DFT results

A surface W atom (bonded to H and 10 W; level with the adsorbate-free surface's top heavy atom; one of 2 alike) beside the adsorbed product of the step EtSH → SEt* + H* (EtSH dissociates at a bond to H) on adsorbate-free W(110) (coverage 0.88 × 10¹⁴ cm⁻²) was studied in r2SCAN ΔSCF on r2SCAN+rVV10 geometries (remark: its lab check passed, but had no case like this; the product may have lower forms), where its W 4f7/2 core-level binding energy relative to E_F (calibrated against one experimental peak) equals 31.18 eV, its W 4f7/2 core-level shift with respect to the substrate line equals -0.21 eV, its ΔBE_initial(W 4f7/2) vs. substrate peak equals -0.08 eV and its final-state (screening) contribution to the W 4f7/2 binding energy shift from the substrate line equals -0.13 eV.